DFT results

Within r²SCAN+rVV10, a free-standing (-111) film of 5 cation layers cut from monoclinic (P21/c) HfO2 (with 1 × (O added as a peroxide) on each face per 44 Å² cell) (remark: not checked against measurements) is found to have a surface energy (mean of both faces, relative to the crystal and free O2 at 0 K) of 1.57 J/m2, an energy relative to the bulk monoclinic (P21/c) phase and free O2 at 0 K of 426.8 meV per cation, an energy change from the bare film (per O added as a peroxide, taking up O2, negative if favorable) of 0.176 eV, a magnitude of the difference between its faces' vacuum levels of 0.00 eV and a change in ionisation energy from the bare film (from the bulk band edge, mean of both faces) of 0.19 eV.